DFT results

amorphous (La₂O₃)₀.₄₀₈(SrO)₀.₅₉₂ / r2SCAN+rVV10 (remark: a learned potential made the glass) / harmonic phonon specific heat at 500 K: 0.393 kJ/(kg K) / harmonic phonon specific heat at 600 K: 0.399 kJ/(kg K)
amorphous Si₃₈N₂₇H₃₅ (at.%, density 2.098 g/cm³) / r2SCAN+rVV10 (remark: a learned potential made the glass) / harmonic phonon specific heat at 100 K: 0.255 kJ/(kg K) / harmonic phonon specific heat at 150 K: 0.423 kJ/(kg K) / harmonic phonon specific heat at 200 K: 0.582 kJ/(kg K) / harmonic phonon specific heat at 250 K: 0.726 kJ/(kg K) / harmonic phonon specific heat at 300 K: 0.851 kJ/(kg K) / harmonic phonon specific heat at 400 K: 1.04 kJ/(kg K)